Formula, Symmetry, Case, measured, Theory, Result
Y16Mo15O48Se(011), P-1, -, -, r2SCAN+U, surface energy 1.4 J/m²
Fe5Co4, I4/mmm, Pt in dilute solid solution, -, DFT-r2SCAN, heat of solution of Pt -0.28 eV; heat of solution of Pt at saturation 0.29 eV; change of volume by one atom of Pt 5.9 Å³
KTlS3, Cmc21, -, -, r2SCAN+rVV10, volume 26 Å³ per atom
AgRhTe4, P2/m, -, -, r2SCAN+rVV10, volume 26 Å³ per atom
Ti3SiN2, P63/mmc, -, -, DFT-r2SCAN, formation energy -1.5 eV per atom
WIr4, R-3m, -, -, DFT-r2SCAN, shear modulus 203 GPa; Young's modulus 513 GPa
Dy5Tl4, P63/mcm, -, -, DFT-r2SCAN, energy of the cheapest swap of two unlike atoms 1.55 eV
Mo3Si4, I4/mmm, -, -, DFT-PBEsol, density 7.00 g/cm³; energy above competing phases 26 meV/atom; states at Fermi level 0.24 per eV per atom
NbGa2(106), I41/amd, slab: large, -, RPBE, adsorption energy of H by RPBE -0.55 eV; adsorption energy of N by RPBE -1.48 eV; adsorption energy of H less that of N by RPBE 0.926 eV
ZnGaAsS, Pmm2, -, -, HSE06+D3, net magnetic moment 0.0 μB per atom
Ti6O7, R-3, -, -, DFT-r2SCAN, density 5.11 g/cm³; energy above competing phases 119 meV/atom; cohesive energy 6.52 eV/atom; states at Fermi level 0.48 per eV per atom
Zr8C3N4, C2/m, Bi in dilute solid solution, -, DFT-r2SCAN, heat of solution of Bi 5.44 eV; heat of solution of Bi at saturation 5.98 eV; change of volume by one atom of Bi 8.0 Å³
Nb2MnFe3, P63/mmc, (0001) surface, -, DFT-r2SCAN, surface energy 2.5 J/m²
WGeAs, C2/m, -, -, DFT (LDA), formation energy -0.1 eV per atom
beta-LiAl, Fd-3m, -, "formation enthalpy = -48.1 kJ/mol, or -0.249 eV/atom (298 K)", DFT-r2SCAN, formation energy -0.2 eV per atom
CaMnSnO4, Pnma, -, -, r2SCAN+U, density 5.23 g/cm³; energy above competing phases 113 meV/atom